Calculated properties

crystal & symmetry & case & theory & net magnetization [μ_B/atom] \\
\hline
VZnBr$_4$ & C2/m & on the lattice of VCdBr4 & r²SCAN+rVV10 & 0.50 \\